First-principles data

When PbSi2 (P-6m2) is calculated with PBE, the N(E) within ~0.4 eV of E$_{F}$ is 0.203 states/eV per atom. We ran PBEsol on a Ge$_\text{i}$ (q = 0) center in Ge$_{7}$C (P$\bar{3}$m1, trigonal) (48-atom simulation cell) and found that its N(E) within ~0.4 eV of E$_{F}$ is 0.149 states/eV per atom. When RuCuAl$_{4}$ (P4/mmm, tetragonal) is calculated with PBE, the N(E) within ~0.4 eV of E$_{F}$ is 0.378 states/eV per atom. When a neutral Tc vacancy in ReTcO6 (P4/mmm) (32-atom cell) is calculated with PBEsol (remark: doubtful), the N(E) within ~0.4 eV of E$_{F}$ is 0.332 states/eV per atom. We ran rSCAN on Si$_{3}$C$_{2}$ (R3m, rhombohedral) and found that its N(E) within ~0.4 eV of E$_{F}$ is 0.139 states/eV per atom. When a B$_\text{P}$ (q = 0) center in GaBPAs (R3m, rhombohedral) (28-atom simulation cell) is calculated with r2SCAN, the N(E) within ~0.4 eV of E$_{F}$ is 0.145 states/eV per atom. We ran revTPSS on V6FeNi (Pm-3) and found that its N(E) within ~0.4 eV of E$_{F}$ is 0.995 states/eV per atom. When Fe$_{5}$Pt$_{3}$Ni$_{4}$ (Pm, monoclinic) is calculated with LDA, the N(E) within ~0.4 eV of E$_{F}$ is 1.175 states/eV per atom, the spin polarisation near the Fermi level is -20.95 % and the largest local spin magnetic moment μ$_{spin}$ is 2.654 μB. When PtSeTe (P3m1, trigonal) is calculated with LDA, the N(E) within ~0.4 eV of E$_{F}$ is 0.330 states/eV per atom. We ran vdW-DF2 on G-phase Mn$_{6}$Ni$_{16}$Ge$_{7}$ and found that its N(E) within ~0.4 eV of E$_{F}$ is 0.626 states/eV per atom and its largest local spin magnetic moment μ$_{spin}$ is 3.660 μB. We ran revPBE+D3(BJ) on an In$_\text{Si}$ center in EuGe2-type calcium disilicide (P$\bar{3}$m1, trigonal) (1/18 substitution) and found that its N(E) within ~0.4 eV of E$_{F}$ is 0.185 states/eV per atom. We ran PBEsol on a V$_\text{Al}$ (q = 0) center in Cr3Si-type Mo$_{3}$Al (32-atom simulation cell) and found that its N(E) within ~0.4 eV of E$_{F}$ is 0.458 states/eV per atom. When a Fe$_\text{Mo}$ center (site 2 of 3) in ZrMo$_{3}$Te$_{8}$ (Pm, monoclinic) (1/6 substitution) is calculated with LDA, the N(E) within ~0.4 eV of E$_{F}$ is 0.660 states/eV per atom, the net magnetic moment of the simulation cell (spin only) is 0.000 μB and the largest local spin magnetic moment μ$_{spin}$ is 0.000 μB. We ran LDA (VWN) on NbWS$_{3}$Se (P3m1, trigonal) (remark: doubtful) and found that its N(E) within ~0.4 eV of E$_{F}$ is 0.385 states/eV per atom. When Ag$_{5}$NiSn$_{2}$ (Pmm2, orthorhombic) is calculated with r2SCAN, the N(E) within ~0.4 eV of E$_{F}$ is 0.336 states/eV per atom. We ran PBE on P substituting for C in TaNbC (P3m1) (1 in 9) and found that its N(E) within ~0.4 eV of E$_{F}$ is 0.400 states/eV per atom. When ZrTiSi$_{2}$ (Pmc2$_{1}$, orthorhombic) is calculated with r2SCAN, the N(E) within ~0.4 eV of E$_{F}$ is 0.346 states/eV per atom. We ran PBE on a Ru$_\text{i}$ (q = 0) center in Ru (elemental ruthenium) (Fm$\bar{3}$m, cubic) (27-atom simulation cell) and found that its N(E) within ~0.4 eV of E$_{F}$ is 0.925 states/eV per atom. We ran PBEsol on an O$_\text{i}$ (q = 0) center in L12 HfIr$_{3}$ (32-atom simulation cell) and found that its N(E) within ~0.4 eV of E$_{F}$ is 0.634 states/eV per atom. When GaSiGe$_{2}$ (P1, triclinic) is calculated with PBE+D3(BJ), the N(E) within ~0.4 eV of E$_{F}$ is 0.365 states/eV per atom. We ran PBE on a Mn$_\text{Al}$ center in B2 nickel monoaluminide (Pm$\bar{3}$m, cubic) (1/16 substitution) and found that its N(E) within ~0.4 eV of E$_{F}$ is 0.477 states/eV per atom, its spin polarisation near the Fermi level is -6.85 %, its net magnetic moment of the simulation cell (spin only) is 3.933 μB and its largest local spin magnetic moment μ$_{spin}$ is 3.410 μB. We ran PBEsol on a Bi$_\text{Mo}$ center (site 1 of 2) in WMo$_{3}$N$_{4}$ (P$\bar{3}$m1, trigonal) (8.33% Bi doping) and found that its N(E) within ~0.4 eV of E$_{F}$ is 0.412 states/eV per atom. When a Si$_\text{Al}$ center in AgAl (P$\bar{6}$m2, hexagonal) (12.5% Si doping, -0.8% biaxial strain in the (0001) plane) is calculated with r2SCAN+D3(BJ), the N(E) within ~0.4 eV of E$_{F}$ is 0.255 states/eV per atom. When a V$_\text{C}$ (q = 0) center in Nb$_{2}$SC MAX phase (P6$_{3}$/mmc, hexagonal) (32-atom simulation cell) is calculated with PW91, the N(E) within ~0.4 eV of E$_{F}$ is 0.422 states/eV per atom.